| Formula | Symmetry | Method | Remark | Mixing enthalpy with respect to R-3m AgGaO2 and R-3m AgLaO2 [meV atom⁻¹] |
|---|---|---|---|---|
| monoclinic Ga2LaAg3O6 | No. 12 | AM05 | doubtful: it includes the strain energy of another functional's geometry | 84.75 |